Formula, Symmetry, Functional, Absorption of a small sphere in water (400 to 700 nm) [μm²/μm³], Absorption of a small sphere in water (700 to 1350 nm) [μm²/μm³]
ScMgPt4Ga2, P4/mmm, DFT (r2SCAN), 20, 4.2
Zr-Co-Ru compound Zr2CoRu, P4/mmm, DFT (r2SCAN), 9.7, 6.0
Hf-Ti-Pt compound HfTi2Pt9, P4/mmm, DFT (r2SCAN), 6.4, 2.2
L21 Fe2TiSn, -, DFT (r2SCAN), 12, 5.3
calcium silver germanide (Ca3Ag2Ge4), C2/m, DFT (r2SCAN), 13, 7.3
Sr-Mg-Ag compound Sr6MgAg5, Immm, DFT (r2SCAN), 32, 14
La-Pt-Au-In compound LaPtAuIn, F-43m, DFT (r2SCAN), 27, 3.2
V-Ni-Al compound VNiAl2, P4/mmm, DFT (r2SCAN), 13, 4.9
Sc-Ni-Sn compound ScNiSn2, Cmcm, DFT (r2SCAN), 12, 4.7
In-Ga-Bi compound InGaBi, P21/m, r2SCAN+rVV10, 6.3, 2.2
SrMg6Ga4, P-6m2, DFT (r2SCAN), 9.2, 4.3
Ca-Cu-In compound Ca5CuIn4, P4/mmm, DFT (r2SCAN), 28, 6.0
scandium copper gold carbide (Sc4CuAuC2), P-6m2, DFT (r2SCAN), 12, 7.0
yttrium nickel germanide (Y3Ni7Ge4), C2/m, DFT (r2SCAN), 19, 5.8
scandium telluride (Sc8Te), I4/mmm, DFT (r2SCAN), 22, 6.7
Pd4ZnAl3, R-3m, DFT (r2SCAN), 39, 0.94
Ba2Pt4AgIn3, P-4m2, DFT (r2SCAN), 25, 6.1
nickel copper gold nitride (Ni2CuAuN), P4/mmm, DFT (r2SCAN), 16, 7.1
Sc3Ru2, I4/mmm, DFT (r2SCAN), 15, 5.5
manganese palladium arsenide (MnPd7As2), I4/mmm, DFT (r2SCAN), 17, 5.5
Sc-Hf compound ScHf, P-6m2, DFT (r2SCAN), 13, 5.8
MgZn2-type ZrOs2, -, DFT (r2SCAN), 10, 3.2
Zr-In-Bi compound Zr10In3Bi3, P-62m, DFT (r2SCAN), 16, 4.6
Ba3AgAs4, Immm, r2SCAN+rVV10, 11, 3.6